Simulation summary

Sn2LiI5 (C2, No. 5), uniaxial strain ε = -1% along [100] / mBEEF / uniaxial stress (+ tensile, − compressive): -0.123 GPa
BiLi2RbBr3Cl3 (P1, No. 1) / GGA-PBEsol / VRH shear modulus G: 6.42 GPa / isotropic Young's modulus in the Voigt–Reuss–Hill (VRH) scheme: 16.59 GPa / max. Γ phonon freq. (computed cell): 282.1 cm^-1 / energy of mixing ΔE_mix (reference states: RbLi2BiCl6 and RbLi2BiBr6, both in space group R-3): -0.050 meV/atom / polycrystalline Poisson's ratio ν (Hill average): 0.291 / longitudinal wave velocity of the polycrystalline aggregate: 2.509 km/s
CuPdZr (I4mm, No. 107) / GGA-PBEsol (remark: without LO-TO splitting) / top zone-centre optical mode: 216 cm^-1
Ag3Cs2H5 (C2/m, No. 12) / r²SCAN / crystallographic density D_x: 5.149 g/cm^3 / avg. NN distance r_NN: 2.011 Å / lattice parameter along the a axis: 14.01 Å / unit cell dimension b: 3.816 Å / lattice constant c: 7.922 Å / β (conventional cell): 115.1 deg
InSr2BaO (P4/mmm, No. 123) / r²SCAN / mean density of states in a window of roughly ±0.2 eV centred on E_F: 0.789 states/eV per atom / direction-averaged Drude plasma frequency: 2.878 eV / intraband plasma frequency ω_p (E ∥ ab): 3.067 eV / ħω_p,c: 2.458 eV / direction-averaged resistivity scaling figure of merit (ρ_0λ): 23.21 10⁻¹⁶ Ω m² / basal-plane ρλ: 20.33 10⁻¹⁶ Ω m²
PdGe (P2_13, No. 198) / GGA-PBEsol (remark: without LO-TO splitting) / top zone-centre optical mode: 182 cm^-1
hcp Ru (P63/mmc), -2% uniaxial strain along [1-100] / HSE / mean density of states in a window of roughly ±0.2 eV centred on E_F: 0.618 states/eV per atom / Fermi-surface average of v_F: 8.317 10⁵ m/s / uniaxial stress (+ tensile, − compressive): -12.77 GPa
Na2LiWO3F3 (R3) / PET-OMAD-S (machine-learned potential) / elastic stiffness c44: 23.57 GPa / max. Γ phonon freq. (computed cell): 915.1 cm^-1 / polycrystalline Poisson's ratio ν (Hill average): 0.288 / longitudinal wave velocity of the polycrystalline aggregate: 4.219 km/s / polycrystalline transverse sound velocity: 2.301 km/s / elastic Debye temperature θ_D: 328.7 K
Li3Ba2Ge (R-3m, No. 166) / r²SCAN (remark: doubtful: it relaxed to a cell whose proportions differ from the given one's by over 8%) / lowest ω_opt(Γ) (< 0 if imaginary): -97.31 cm^-1
YPd (Cmcm), +2.4% uniaxial strain along [010], other dimensions held / HSE03 / lowest ω_opt(Γ) (< 0 if imaginary): 88.18 cm^-1
Al4MgSr (P6/mmm, No. 191), uniaxial strain ε = +2% along [11-20] / r²SCAN / mean density of states in a window of roughly ±0.2 eV centred on E_F: 0.479 states/eV per atom
Rb2NaP (P63/mmc), +0.75% biaxial strain in the (0001) plane / GGA-PBEsol / lowest ω_opt(Γ) (< 0 if imaginary): 54.28 cm^-1
ordered Mg0.4Hg0.2Zn0.4Te (R3m, No. 160) / AM05 / hole conductivity effective mass (directional harmonic mean): 0.248 m_0
MoP2 (C2/m, No. 12), P = 12 GPa / AM05 / cell volume per atom: 13.4 Å³/atom
ScZrRuCo (P4mm), -1.2% biaxial strain in the (100) plane / WC / mean density of states in a window of roughly ±0.2 eV centred on E_F: 0.432 states/eV per atom
Ni2PtAl3 (Cmmm) / r²SCAN / mean density of states in a window of roughly ±0.2 eV centred on E_F: 0.382 states/eV per atom
Cu3Ca2Si (R-3m, No. 166) / SG4 / mean density of states in a window of roughly ±0.2 eV centred on E_F: 0.444 states/eV per atom
Sr2N2H (C2/c, No. 15) / HSE / cell volume per atom: 17.9 Å³/atom
GaBPSb (I2_12_12_1, No. 24) / DFT-LDA / formation enthalpy: 0.03 eV per atom
AlZnRh2 (Fm-3m, No. 225), uniaxial strain ε = +1% along [001] / GGA-PBEsol / mean density of states in a window of roughly ±0.2 eV centred on E_F: 0.282 states/eV per atom / Fermi-surface average of v_F: 7.645 10⁵ m/s / E_strain: 0.890 meV/atom / uniaxial stress (+ tensile, − compressive): 2.144 GPa
BeSr3N2O (P4/mmm, No. 123) / rSCAN / cell volume per atom: 17.2 Å³/atom
TaSe2 (R-3m, No. 166), uniaxial strain ε = -0.75% along [11-20] / HSE06+D3(BJ) / calculated band gap E_g: 0.00 eV [measured: unstrained TaSe2 (phase not stated): band gap = 0 eV (a metal, no gap)]
ZrAl2Si (I4/mmm) / TM / cell volume per atom: 16.4 Å³/atom
NbW2Sb (P4_2/mmc, No. 131) / SOGGA11 / mean density of states in a window of roughly ±0.2 eV centred on E_F: 0.531 states/eV per atom